We ran HSE06 on r2SCAN geometries on an O atom (bonded to 3 In and 1 Ga; 3.14 Å from the defect) at an O vacancy holding one H (charge -1; as H on metal; the missing O was bonded to 1 In, 1 Ga and 1 Zn; nearest metals Zn at 1.5 Å, Ga at 1.9 Å, In at 2.2 Å, Zn at 2.7 Å and In at 3.1 Å) in amorphous InGaZnO4 with a low mass density of 5.24 g cm⁻³ (remark: such values missed their lab check; a learned potential made the glass; metals trap two of the electrons, and in HSE06 such forms are almost never as stable as charge +1) and found that its NQCC C_Q for ¹⁷O is -2.16 MHz.
We ran r2SCAN+rVV10//rev-vdW-DF2 on CH3O* → CH3* + O* on Ni(111) (remark: the same calculation in rev-vdW-DF2 missed its lab check) and found that its activation energy from the adsorbed reactant is 1.55 eV.
When Cu(111) with adsorbed SiH3(NiPr2) and no other surface species or termination layer (coverage 1.14 per nm², reacted: split into SiC6H16N (on Cu) and H (on Cu), 1 Si-H bond opened) is calculated with r2SCAN+rVV10 (remark: this method missed its lab check; other products may be lower), the reactive adsorption energy E_ads vs. gas-phase adsorbate (more negative = stronger binding) is -1.66 eV.
When the recoil ejection of F from the surface of Si(111) with one Si-H bond per outermost atom, of which 7.8 per nm² are converted to Si-F (outermost F coordinated to 1 Si of the surface, kicked straight out along the normal, lateral cell area 1.15 nm², 0 K) is calculated with r2SCAN molecular dynamics (remark: this method missed its lab check on differences between elements' cohesive energies), the minimum recoil energy for ejection is 6.67 eV and the E_th(recoil)/E_removal(frozen atoms) is 1.17.
When the etch step *Ru + *O → RuO(g) (the Ru is an adatom, and takes O from the terrace) on Ru(0001) bearing 1.0 terrace O per nm² (lateral cell area of 1.01 nm²) is calculated with transition-state theory on r2SCAN+rVV10 (remark: not checked against measurements; the products lie above the transition state), the log10 of the barrier-crossing rate constant in s⁻¹ at 25 °C is 6.1, the log10 of the barrier-crossing rate constant in s⁻¹ at 250 °C is 9.2 and the log10 of the barrier-crossing rate constant in s⁻¹ at 600 °C is 10.8.
When tricarbonyl(trimethylenemethane)ruthenium adsorbed on a full inhibitor layer of butanethiol (bound by BuSH → C4H9S* + ½ H2; 6.1 per nm²) on bare cobalt(0001) (lateral cell area: 1.47 nm²) is calculated with rev-vdW-DF2//r2SCAN+rVV10 (remark: not checked against measurements), the energy of molecular adsorption, with negative values meaning bound is -0.23 eV.
When the splitting of surface-bound SiI2N(C(CH3)(NCH3))(CH3) into surface-bound SiIN(C(CH3)(NCH3))(CH3) and one iodine adatom on the NiSi(111) face terminated by both nickel and silicon is calculated with harmonic transition-state theory on optB88-vdW//rev-vdW-DF2 (remark: the same calculation in rev-vdW-DF2 missed its lab check on barriers), the base-10 logarithm of the forward reaction rate constant in s⁻¹ at 200 °C is 10.8, the base-10 logarithm of the forward reaction rate constant in s⁻¹ at 300 °C is 11.1, the base-10 logarithm of the forward reaction rate constant in s⁻¹ at 400 °C is 11.3 and the 300 °C reverse rate constant per site at unit coverages, log10(k/s⁻¹) is 7.6.
We ran HSE06 (partly with r2SCAN force constants) + T-matrix and Boltzmann transport on Mg replacing In in InN (-1 charge state, excluding phonon scattering by free carriers, isotropic average) (remark: the same calculation in r2SCAN missed its lab check on dopants that give free carriers; the defect's scattering is probably a little low) and found that its lattice thermal conductivity κ_L (300 K, 1e17 defects/cm³) is 132 W/mK, its lattice thermal conductivity κ_L (300 K, 1e18 defects/cm³) is 130 W/mK, its lattice heat conductivity for 1 × 10¹⁹ defects per cubic centimeter at 300 K is 115 W/mK, its phononic thermal conductivity at 300 K with 1 × 10²⁰ defects per cubic centimeter is 74.0 W/mK and its k_L (300 K, defect conc. 1e21 cm⁻³) is 30.4 W/mK.
When PdSi (space group Pnma) (0.2 at.% excess Si) is calculated with r2SCAN + transition-state theory with r2SCAN vibrations (remark: this method missed its lab check on diffusion in compounds; a lower path may exist), the Arrhenius activation energy of the b-axis net-transport diffusion coefficient (not the tracer one) of Pd at 300 °C is 1.19 eV, the log₁₀(D_b / cm² s⁻¹) for net Pd transport at 100 °C (non-tracer) is -22.8, the log₁₀(D_b / cm² s⁻¹) for net Pd transport at 300 °C (non-tracer) is -17.2, the log₁₀(D_b / cm² s⁻¹) for net Pd transport at 400 °C (non-tracer) is -15.6, the pre-exponential factor of the net-transport (non-tracer) diffusion coefficient of Pd along the b axis is 2e-07 cm²/s and the activation volume of the non-tracer, net-transport diffusivity of Pd in the [010] direction is 0.66 atomic volumes.
We ran r2SCAN+rVV10 on HF/TiO2(110) (rutile, 0.9 molecules nm⁻² adsorbed on the clean surface) (lateral cell area of 1.15 nm²) (remark: sensitive to the slab's thickness) and found that its number of back bonds broken in the simulation cell is 0.0.
We ran rev-vdW-DF2 on Nb(CH3)2Cl2 adsorbed on the (10-12) facet of NbSi2 with Si as the terminating layer (remark: the surface itself rearranges; some starts fell apart, so it may be short-lived) and found that its shortest interfacial Nb–Si bond, adsorbate Nb to surface Si is 2.51 Å, its shortest bond between an Nb atom of the adsorbate and an Nb atom of the surface is 3.18 Å, its shortest interfacial C–Si bond, adsorbate C to surface Si is 1.93 Å, its shortest interfacial Cl–Nb bond, adsorbate Cl to surface Nb is 2.48 Å, its maximum Nb–C bond distance in the adsorbate is 2.70 Å and its maximum Nb–Cl bond distance in the adsorbate is 2.57 Å.
When the gas-phase reaction Ge(NEtMe)4 + NH3 → Ge(NH2)(NEtMe)3 + HNEtMe is calculated with transition-state theory on ωB97M(2)//PBE0-D3(BJ) (remark: not checked against measurements; the barrier from the reactants' complex may be much higher), the log10(k′/s⁻¹), with k′ the pseudo-first-order rate constant at 100 Pa co-reactant and 200 °C is -12.8, the log10(k′/s⁻¹), with k′ the pseudo-first-order rate constant at 100 Pa co-reactant and 300 °C is -10.1 and the log10(k′/s⁻¹), with k′ the pseudo-first-order rate constant at 100 Pa co-reactant and 400 °C is -8.2.
We ran r2SCAN ΔSCF on r2SCAN+rVV10 geometries on a C atom (in C2H6N; bonded to 3 H and N; one of 2 alike) of the adsorbed product of the step SiMe3(NMe2) → SiMe3* + NMe2* on bare Ge(100) p(2×2) surface with tilted dimers (θ = 0.78 nm⁻²) (remark: not checked against measurements; the product may have lower forms) and found that its XPS chemical shift of C 1s with respect to C bonded to 3 H and one N in gaseous (dimethylamino)trimethylsilane is -1.35 eV, its initial-state shift ΔE_init(C 1s) relative to C bonded to 3 H and N in a free Me3SiNMe2 molecule is 0.52 eV and its final-state term of ΔE_B(C 1s) relative to C bonded to 3 H and N in gaseous (CH3)3SiN(CH3)2 is -1.87 eV.
When Ir replacing Ga in GaN (total magnetization (μB): 0 for q = +2, 1 for q = +1) is calculated with HSE06 hybrid DFT, the (+2/+1) double donor level above the valence band is 1.36 eV and the (+2/+1) double donor level below the conduction band is 1.85 eV.
When Mg replacing Al complexed with a vacant Al site in α-Al2O3 (charge -1, spin 1/2, about C1 symmetry, nucleus: Al with 6 O at 1.85 to 1.96 Å, 3.98 Å from the atom with the most spin) is calculated with HSE06 hybrid DFT (remark: the ground state is unsure; the isotropic part lacks core polarization), the aluminum-27 A-tensor principal value closest to zero is 3.37 MHz, the intermediate-magnitude principal value of the ²⁷Al hyperfine tensor is 3.47 MHz and the largest-magnitude principal value of the ²⁷Al hyperfine tensor is 9.21 MHz.
We ran RPBE//r2SCAN+rVV10 on the reaction Hf(tfac)4* + 4 H* (on O) → Hf vacancy holding 4 H + Hf(tfac)4(g) (tfac = trifluoroacetylacetonate) at a top Hf atom (originally bonded to 6 O) on clean m-HfO2(-111) (lateral cell area of 1.31 nm²) (remark: not checked against measurements; a state may be metastable; crowded by its periodic images) and found that its ΔE_des of the etch product is -0.89 eV.
When the reaction N(surface) + H2O(g) + 1/2 H2(g) → O(surface) + NH3(g) on initially bare TiN(100), after replacing 2.8 N per nm² by O (0.71 nm² cell) is calculated with rev-vdW-DF2//r2SCAN+rVV10 (remark: not checked against measurements), the avg. reaction energy, zero to current coverage is -0.51 eV and the coverage-averaged reaction energy, 1.4 nm⁻² → this coverage is -0.45 eV.
We ran r2SCAN+rVV10 on an MFM capacitor at V = 0 (film: Pca21 Hf0.5Zr0.5O2 (001), both electrodes: RuO2 (100) with O termination) (8 cation planes thick, ordered alloy, rutile RuO2 strained to fit the film, abrupt single-domain model, polarization counted from cubic fluorite, polarized from bottom to top, with one O vacancy in the outermost layer at the top interface, one per 79 Å², neutral cell) (remark: not checked against measurements; an energy is sensitive to spin; the film became distorted at an interface) and found that its VFE (uncorrected, relative to O2 at 0 K) is 2.92 eV.
When the reaction 1/2 O2(g) → O(surface) on initially unpassivated aluminum (100) surface with oxygen adsorbed to an areal density of 12.6 atoms/nm² (lateral cell area of 1.27 nm²) is calculated with r2SCAN+rVV10 (remark: this method missed its lab check; a rebuilt layer, which a real surface needn't reach), the avg. reaction energy, zero to current coverage is -5.07 eV and the coverage-averaged reaction energy, 9.4 nm⁻² → this coverage is -5.48 eV.
We ran G0W0 from r2SCAN + r2SCAN+rVV10 relaxation energies on Cu on W's site in 2H-WSe2 (space group P63/mmc) (remark: less sure for a partly filled d or f shell; a charge may not be stable; not converged with the cell's size; not checked against measurements) and found that its (+1/0) donor level above the valence band is -0.03 eV.
We ran CCSD(T)//PBE0-D3(BJ) on the gas-phase reaction Ca(OMe)2 → Ca(OMe) + OMe (remark: not checked against measurements) and found that its bond dissociation energy at 298 K (as an enthalpy) is 403.6 kJ/mol.
We ran scalar-relativistic Hartree-Fock on the N–Rb pair (neutral atoms, isolated) (spin treatment: unrestricted, state: lowest found) (remark: unlike r2SCAN's) and found that its twice the total spin projection (2S_z) at 0.5 Å is 2.
We ran HSE06-D3(BJ)//r2SCAN+rVV10 on the etch step (*Ge)(*Si)SiF2 + F(g) → (*Si)SiF3 + *Ge• (F• breaking the Si-Ge back bond, from the Si side; once the site has reacted with 1 F2) on Si0.5Ge0.5(100)-(2×1), with one F on each dimer atom (Si site, starting bond distances to F/F/Si/Ge = 1.59/1.59/2.34/2.38 Å, 1.22 nm² cell) (remark: not checked against measurements; its electronic state is in doubt; one random arrangement of the alloy) and found that its reaction energy from the separated reactants to the product is -3.84 eV.
When ZrO2 in the tetragonal P42/nmc phase with 6.25% cerium substitution on the cation sublattice (fully relaxed, single Zr30Ce2O64 SQS) is calculated with DFT-LDA, the pseudocubic short-axis length is 5.051 Å, the intermediate pseudocubic lattice constant is 5.056 Å and the pseudocubic long-axis length is 5.123 Å.